DFT results

Within r²SCAN+SOC, a neutral Ir vacancy in Sc3Ir2Cu (Cmmm) (24-atom cell) is found to have a density of electronic states g(E) within roughly 0.4 eV on either side of the Fermi level of 0.530 states/eV per atom.

Within DFT-LDA, PbSiGe6 (I-4, No. 82) (remark: doubtful: it includes the strain energy of another functional's geometry) is found to have an alloy formation enthalpy from the I-42d parent compounds SiGe3 and PbGe3 of 20.55 meV per atom.

Neutral interstitial germanium in Si3CGe2 (P3m1, No. 156) (24-atom cell) was studied in rSCAN (remark: doubtful: the cells may differ in a second way, such as a distortion that only some of them made, so their differences needn't come from the stated change), where its density of electronic states g(E) within roughly 0.4 eV on either side of the Fermi level equals 0.235 states/eV per atom.

Co substituting for Al (site 1 of 2) in Sc9Al3O2 (P-3m1) (16.7% Co) was studied in MGGAC, where its density of electronic states g(E) within roughly 0.4 eV on either side of the Fermi level equals 0.690 states/eV per atom, its degree of spin polarisation around EF equals 16.23 %, its cell spin magnetic moment equals 3.372 μ_B and its maximum local spin moment equals 1.922 μ_B.

The (0001) facet of Sn3Ni2 (P63/mmc, No. 194) (18.5 Å film) was studied in DFT-LDA (remark: doubtful: it includes the strain energy of another functional's geometry), where its specific surface energy equals 1.04 J/m^2.

Within r2SCAN meta-GGA, Pd4CuIn3 (P4/mmm) is found to have an atomic volume of 16.4 Å³/atom.

A substitutional silicon impurity at the arsenic site in RuTaBaAs2 (I-4m2, No. 119) (1 in 10) was studied in r2SCAN meta-GGA, where its energy of substitution equals 0.80 eV.

Within PBEsol+D3, InBaP (Pnma, No. 62) is found to have a density of electronic states g(E) within roughly 0.4 eV on either side of the Fermi level of 0.233 states/eV per atom.

The (11-20) facet of Pt2LaSrAs2 (P-3m1, No. 164) (6.4 Å film) was studied in DFT (PBEsol), where its density of electronic states g(E) within roughly 0.2 eV on either side of the Fermi level equals 0.883 states/eV per atom.

The (11-20) facet of GaHf2C (R-3m, No. 166) (6.5 Å film) was studied in HSE06 hybrid DFT (remark: doubtful), where its density of electronic states g(E) within roughly 0.2 eV on either side of the Fermi level equals 0.519 states/eV per atom.

La3YPt8 (Cm) was studied in rMS-RPBEl, where its density of electronic states g(E) within roughly 0.4 eV on either side of the Fermi level equals 0.482 states/eV per atom.

Sr substituting for Ba in BaPt2In (P63/mmc) (1 in 8) was studied in r²SCAN+SOC, where its energy of substitution equals 0.08 eV.